First-principles data

compound & symmetry & case & method & remark & result \\
\hline
aqueous wet-etch step in which two HF together break the Si-O bond of the SiO2 model Si(OH)3-OSi(OH)3 & - & 3 further explicit waters, etchant at 1 mol/L, its parts already together, associative path & ωB97M-V/SMD//B3LYP-D4 & this method missed its lab check & gas-phase ΔE_el part of the activation Gibbs energy at 25 °C -24.0 kJ mol⁻¹; continuum solvation contribution to ΔG‡ at 25 °C -8.3 kJ mol⁻¹; contribution of the zero-point energy change to the free energy of activation at 25 °C 19.5 kJ mol⁻¹; thermal enthalpy contribution to the Gibbs free energy of activation at 25 °C -6.3 kJ mol⁻¹; ΔG‡ − ΔH‡ at 25 °C (entropic term, −TΔS‡) 69.7 kJ mol⁻¹ \\
reaction Rh(CH2CHCHCH)(Cp)* → Rh(Cp)* + CH2CHCHCH* on Rh(111) & - & - & rev-vdW-DF2 & this method missed its lab check & reaction barrier measured from the adsorbed reactant 0.17 eV \\
As in place of one Si atom in the top plane of the Mo/Si-terminated tetragonal MoSi2(110) surface & - & - & rev-vdW-DF2 & - & As z-coordinate relative to the top atoms of the clean slab (positive towards vacuum) 0.34 Å; shift of As from its lattice site 0.34 Å; nearest-neighbor As–Si distance 2.62 Å; nearest-neighbor As–Mo distance 2.63 Å; QTAIM charge of As -0.43 e; maximum host-atom displacement 0.12 Å \\
AuAl & P2_1/m, No. 11 & 0.2 at.% excess Au, cell with β = 92° & PBEsol + transition-state theory with r2SCAN vibrations & the same calculation in r2SCAN missed its lab check on diffusion in compounds; a lower path may exist & activation energy for net-transport (not tracer) diffusion of Au along the b axis at 300 °C 1.08 eV; log₁₀(D_b / cm² s⁻¹) for net Au transport at 100 °C (non-tracer) -20.0; log₁₀(D_b / cm² s⁻¹) for net Au transport at 300 °C (non-tracer) -15.0; log₁₀(D_b / cm² s⁻¹) for net Au transport at 400 °C (non-tracer) -13.6 \\
amorphous InGaZnO4 with 6.9 OH/nm² & - & reaction O-W(NtBu)2(NMe2)* + H2O → O-W(NtBu)2(OH)* + HNMe2 (co-reactant's ligand exchange; following O-H* + W(NtBu)2(NMe2)2 → O-W(NtBu)2(NMe2)* + HNMe2; the grafted W is bonded to one O and one OH of the surface), 1.16 nm² cell & transition-state theory on ωB97M-V//r2SCAN+rVV10 & r2SCAN+rVV10 missed its lab check on barriers; a higher saddle may lie on the way; one patch of a glass that a learned potential made & log10 of the reaction rate per free site in s⁻¹ from the gas at 1 Torr and 200 °C -1.6; log10 of the reaction rate per free site in s⁻¹ from the gas at 1 Torr and 300 °C -1.1; log10 of the reaction rate per free site in s⁻¹ from the gas at 1 Torr and 400 °C -0.7; log10 of the rate coefficient in s⁻¹ for crossing the barrier out of the adsorbed state at 100 °C -2.9; log10 of the rate coefficient in s⁻¹ for crossing the barrier out of the adsorbed state at 200 °C 0.3; log10 of the rate coefficient in s⁻¹ for crossing the barrier out of the adsorbed state at 300 °C 2.4 \\
two-atom system of uncharged Ni and I in free space & - & lowest electronic state found, spin-unrestricted & scalar-relativistic r2SCAN & spin-contaminated, so the true ground state's may differ & N_α − N_β at R = 0.35 Å 1 \\
gas-phase dissociative ionization e⁻ + GeEtCl → GeCl + C2H5⁺ + 2 e⁻ & - & - & ωB97M-V//ωB97X-D3(BJ) & not checked against measurements & 0 K thermochemical limit for the reaction 10.53 eV \\
bare α-Al2O3 (0001) substrate & - & O atom (bonded to C, and to Al of the surface) of intact adsorbed acetic acid, coverage 0.73 per nm² & PBEsol ΔSCF on r2SCAN+rVV10 geometries & at best metastable, as a reacted form is lower; less sure, as electrons probably drifted into a level that the hole pulls down & E_B(O 1s) (adsorbate-free surface E_vac = 0, calibrated to one experimental line) 539.24 eV; XPS chemical shift of O 1s from the substrate component 3.78 eV \\